Simulation summary

compound	symmetry	case	theory	remark	result
CoFe5	P-3m1, no. 164	substitutional zinc impurity at the iron site (Zn_Fe) (site 2 of 5), 10% Zn	OFR2	-	spin polarization near the Fermi level -61.13 %; total spin magnetic moment of the cell 26.74 μB; max. atomic spin moment ms 2.656 μB
Tb2Ni2Sn	P4/mbm	-	DFT-PBEsol	-	spin polarization near the Fermi level -80.39 %; max. atomic spin moment ms 5.906 μB
IrTiSi	Pnma, no. 62	substitutional cobalt impurity at the titanium site (Co_Ti), 1 in 8	DFT-HSE06	-	spin polarization near the Fermi level 2.26 %; total spin magnetic moment of the cell 1.091 μB; max. atomic spin moment ms 1.967 μB
Ce2MgSi2	P4/mbm, no. 127	-	DFT-PBEsol	doubtful: the average over energy may be far from the value at the Fermi level itself, and can even change the other way	spin polarization near the Fermi level 44.72 %
6R-tantalum diselenide	-	substitutional chromium impurity at the tantalum site (Cr_Ta) (site 1 of 2), 1 in 8	r2SCAN+rVV10	-	spin polarization near the Fermi level -1.40 %; total spin magnetic moment of the cell 2.467 μB; max. atomic spin moment ms 2.951 μB
Ir3Fe	Pm-3m, no. 221	substitutional indium impurity at the iron site (In_Fe), 1 in 8	TM	-	spin polarization near the Fermi level 25.22 %
Heusler NbCo2Al	Fm-3m	neutral H interstitial, 32-atom cell	DFT-r2SCAN	doubtful: the average over energy may be far from the value at the Fermi level itself, and can even change the other way	spin polarization near the Fermi level 93.35 %
PdCo	P-6m2, no. 187	(11-20) slab, 4.0 Å film	DFT-PBEsol	doubtful	spin polarization near the Fermi level -73.22 %
SnWS4	-	substitutional chromium impurity at the tin site (Cr_Sn) in a sheet, 1 in 6	BLYP	-	spin polarization near the Fermi level 0.06 %; total spin magnetic moment of the cell 1.169 μB; max. atomic spin moment ms 1.723 μB
NiI3	R-3	sheet, 2 layers	r2SCAN+rVV10	-	spin polarization near the Fermi level 86.24 %; max. atomic spin moment ms 1.161 μB
MnTi4Se8	R-3m, no. 166	substitutional lead impurity at the titanium site (Pb_Ti) (site 2 of 2), 1 in 16	DFT-r2SCAN	doubtful	spin polarization near the Fermi level 42.08 %; total spin magnetic moment of the cell 25.53 μB
RhCo2Pt	I-4m2	(100) surface, 5.5 Å film	DFT-r2SCAN	doubtful	spin polarization near the Fermi level -49.18 %